r2SCAN meta-GGA predicts that YRu2IrB [P4/mmm, tetragonal] has a mean Y Bader volume of 12.9 Å3, a mean Ru Bader volume of 17.0 Å3, a mean Ir Bader volume of 19.6 Å3 and a mean B Bader volume of 6.5 Å3.

r2SCAN meta-GGA predicts that PdPt7Bi2P2 [I4/mmm, tetragonal] has a formation energy from the elements of -0.34 eV per atom.